| crystal | case | functional | remark | energy of molecular adsorption, with negative values meaning bound [eV] |
|---|---|---|---|---|
| Ru (0001), bare | MoO2Cl2 adsorbed on a full inhibitor layer of acetylacetone (enol) (bound by Hacac → C5H7O2* + ½ H2; 2.5 per nm²), less one molecule per cell,, cell footprint 1.57 nm² | r²SCAN+rVV10 | not checked against measurements | -2.75 |
| TiN(111) surface with a full O monolayer at bulk-continuation N sites, one in three O present as O-H | dichlorobis(cyclopentadienyl)hafnium adsorbed, cell footprint 0.93 nm² | optB88-vdW//r²SCAN+rVV10 | not checked against measurements | -1.17 |
| amorphous Si3N4 with 4.3 NH2 and 4.3 NH per nm² | (1,3-cyclohexadiene)(p-cymene)ruthenium adsorbed, 1.16 nm² cell | r²SCAN+rVV10 | not checked against measurements; one patch of a glass that a learned potential made; the slab has a lower form | -1.03 |
| W (110), bare | HfCl4 adsorbed on a full inhibitor layer of methanethiol (bound by MeSH → CH3S* + ½ H2; 8.1 per nm²), less one molecule per cell,, cell footprint 1.48 nm² | r²SCAN+rVV10 | not checked against measurements; the reference layer relaxed to a lower form | -0.44 |
| a-Al₂O₃ (7.2 OH/nm²) | tetrakis(dimethylamido)molybdenum adsorbed on a full inhibitor layer of acetylacetone (enol) (bound by Hacac + OH* → C5H7O2* + H2O; 3.6 per nm²), less one molecule per cell,, cell footprint 1.11 nm² | HSE06-D3(BJ)//r²SCAN+rVV10 | not checked against measurements; one patch of a glass that a learned potential made; the slab has a lower form | -0.79 |
| bare amorphous HfO₂ substrate | MoCl5 adsorbed on a full inhibitor layer of (dimethylamino)trimethylsilane (bound by SiMe3(NMe2) → SiC3H9* + C2H6N*; 0.8 per nm²), cell footprint 1.19 nm² | rev-vdW-DF2//r²SCAN+rVV10 | not checked against measurements; includes a rearrangement of the surface; one patch of a glass that a learned potential made | -2.69 |
| a-SiO₂ (4.1 OH/nm²) | bis(ethylcyclopentadienyl)ruthenium adsorbed on a full inhibitor layer of (dimethylamino)trimethylsilane (bound by SiMe3(NMe2) + H* → SiC3H9* + C2H7N; 2.8 per nm²), cell footprint 1.45 nm² | r²SCAN+rVV10 | not checked against measurements; one patch of a glass that a learned potential made; the slab has a lower form | -0.65 |
| Cu (111), bare | tetrakis(dimethylamido)hafnium adsorbed on a full inhibitor layer of pivalic acid (bound by tBuCOOH → C5H9O2* + ½ H2; 3.4 per nm²), cell footprint 1.48 nm² | rev-vdW-DF2//r²SCAN+rVV10 | not checked against measurements | -0.52 |
| Mo (110), bare | MoCl5 adsorbed on a full inhibitor layer of isopropanol (bound by iPrOH → C3H7O* + ½ H2; 3.9 per nm²), less one molecule per cell,, cell footprint 1.54 nm² | optB88-vdW//r²SCAN+rVV10 | not checked against measurements; the inhibitors move aside, over an unknown barrier | -4.92 |